{"compound": "Σ = 13 (320) boundary in copper", "method": "r2SCAN (CP2K, on a learned potential's structure, mesh ang: 28, transmission mesh ang: 130)", "grain boundary specific resistivity [fΩ m²]": 0.12}
{"compound": "a Σ11(113) grain boundary in Mo with C in hole 1", "method": "r2SCAN (CP2K, on a learned potential's structure, transmission mesh ang: 130)", "grain boundary specific resistivity [fΩ m²]": 0.891}
{"compound": "a (10-11) grain boundary in Ru with C in hole 1, in a 2-fold cell", "method": "r2SCAN (CP2K, on a learned potential's structure, mesh ang: 28, transmission mesh ang: 130)", "grain boundary specific resistivity [fΩ m²]": 0.54}
{"compound": "Cu Σ11(332) grain boundary with S at interstitial site 3", "method": "r2SCAN (CP2K, on a learned potential's structure, mesh ang: 28, transmission mesh ang: 130)", "grain boundary specific resistivity [fΩ m²]": 0.475}
{"compound": "Ru(10-15) GB", "method": "r2SCAN (CP2K, on a learned potential's structure, mesh ang: 28, transmission mesh ang: 130)", "grain boundary specific resistivity [fΩ m²]": 0.699}
{"compound": "Σ5(310) grain boundary in Ir with B at interstitial site 1 and C at interstitial site 2", "method": "LDA (CP2K, on a learned potential's structure)", "grain boundary specific resistivity [fΩ m²]": 0.837}
{"compound": "Cu Σ13(320) GB with interstitial O at site 1", "method": "r2SCAN (CP2K, on a learned potential's structure)", "grain boundary specific resistivity [fΩ m²]": 0.791}
{"compound": "a Σ3(111) grain boundary in Mo with its roomy atom taken out", "method": "r2SCAN (our DFT code, on a learned potential's structure, lead ang: 32, mesh ang: 28, transmission mesh ang: 130)", "grain boundary specific resistivity [fΩ m²]": 0.759}
{"compound": "Σ5(210) grain boundary of Ir doped interstitially with B at site 1", "method": "r2SCAN (CP2K, on a learned potential's structure, mesh ang: 28, transmission mesh ang: 130)", "grain boundary specific resistivity [fΩ m²]": 0.505}
{"compound": "Ru grain boundary on (20-21) with interstitial hole 1 occupied by O", "method": "r2SCAN (CP2K, on a learned potential's structure, mesh ang: 28, transmission mesh ang: 130)", "grain boundary specific resistivity [fΩ m²]": 0.801}
{"compound": "Σ11(332) grain boundary in Cu with S in hole 1 and C in hole 3 and its roomy atom taken out and S for its tight atom", "method": "r2SCAN (our DFT code, on a learned potential's structure, cutoff ev: 500, mesh ang: 28, transmission mesh ang: 130)", "grain boundary specific resistivity [fΩ m²]": 1.100}
{"compound": "a Σ7(123) grain boundary in W with C in hole 1", "method": "r2SCAN (CP2K, on a learned potential's structure, mesh ang: 28, transmission mesh ang: 130)", "grain boundary specific resistivity [fΩ m²]": 1.700}